Calculated properties

gaseous GaH2F, name: fluorodihydridogallium by binary-encounter-Bethe (BEB) theory on G0W0 levels//ωB97X-D3(BJ) (remark: this method missed its lab check) => peak total electron-impact ionization cross section 4.94 Å²
gaseous Si(OEt)2, name: diethoxosilicon by binary-encounter-Bethe (BEB) theory on Hartree-Fock orbitals with an ωB97M-V threshold (remark: this method missed its lab check) => peak total electron-impact ionization cross section 16.2 Å²
gaseous InMe(NH3), name: ammine(methyl)indium by binary-encounter-Bethe (BEB) theory on Hartree-Fock orbitals with an ωB97M-V threshold (remark: this method missed its lab check) => peak total electron-impact ionization cross section 11.2 Å²
gaseous CoCp(vtms), name: (cyclopentadienyl)(vinyltrimethylsilane)cobalt by binary-encounter-Bethe (BEB) theory on Hartree-Fock orbitals with an ωB97M-V threshold (remark: not checked against measurements) => peak total electron-impact ionization cross section 29.6 Å², electron energy at the peak of the ionization cross section 78 eV
gaseous TaClBr3, name: tribromochlorotantalum by binary-encounter-Bethe (BEB) theory on G0W0 levels//ωB97X-D3(BJ) (remark: not checked against measurements) => peak total electron-impact ionization cross section 20.8 Å², electron energy at the peak of the ionization cross section 62 eV
gaseous MoEtCl, name: chloro(ethyl)molybdenum by binary-encounter-Bethe (BEB) theory on G0W0 levels//ωB97X-D3(BJ) (remark: not checked against measurements) => peak total electron-impact ionization cross section 16.3 Å², electron energy at the peak of the ionization cross section 66 eV
gaseous SbH2(OiPr), name: dihydrido(isopropoxo)antimony by binary-encounter-Bethe (BEB) theory on Hartree-Fock orbitals with an ωB97M-V threshold (remark: this method missed its lab check) => peak total electron-impact ionization cross section 14.6 Å²
gaseous ZrCl4, name: zirconium tetrachloride by binary-encounter-Bethe (BEB) theory on G0W0 levels//ωB97X-D3(BJ) (remark: not checked against measurements) => peak total electron-impact ionization cross section 17.3 Å², electron energy at the peak of the ionization cross section 70 eV
gaseous CNMe, name: methyl isocyanide by binary-encounter-Bethe (BEB) theory on G0W0 levels//ωB97X-D3(BJ) (remark: this method missed its lab check) => peak total electron-impact ionization cross section 6.25 Å²
gaseous InI, name: indium monoiodide by binary-encounter-Bethe (BEB) theory on G0W0 levels//ωB97X-D3(BJ) (remark: this method missed its lab check) => peak total electron-impact ionization cross section 10.7 Å²
gaseous NbO2Br, name: bromodioxoniobium by binary-encounter-Bethe (BEB) theory on G0W0 levels//ωB97X-D3(BJ) (remark: not checked against measurements) => peak total electron-impact ionization cross section 11.7 Å², electron energy at the peak of the ionization cross section 78 eV
gaseous Cu(PH3), name: (phosphine)copper by binary-encounter-Bethe (BEB) theory on G0W0 levels//ωB97X-D3(BJ) (remark: not checked against measurements) => peak total electron-impact ionization cross section 9.88 Å², electron energy at the peak of the ionization cross section 68 eV